crystal	symmetry	case	method	remark	ΔEB(O 1s) relative to the same site in the perfect lattice [eV]	O 1s BE shift referenced to the mean over O sites in the pristine host [eV]	initial-state component of the oxygen 1s XPS chemical shift, referenced to the same crystallographic site in the defect-free host [eV]	final-state term of the O 1s CLS (referenced to the equivalent site in the defect-free bulk) [eV]
monoclinic HfO2	P21/c	Ca on Hf's site next to a vacancy of O, charge 0, on the O site with 3 Hf at 2.04 to 2.14 Å, atom: O with 2 Hf at 1.97 to 2.06 Å and 1 Ca at 2.19 Å, 2.2 Å from the defect	r2SCAN ΔSCF	such values missed their lab check	-0.66	-0.91	-0.67	0.01